Within r2SCAN with semicore states, an O atom (bonded to 3 In at 2.02 to 2.21 Å) in amorphous InGaZnO4 (defect-free, quenched sample 4) (remark: such values missed their lab check; a learned potential made the glass) is found to have a C_Q(¹⁷O) of 5.35 MHz.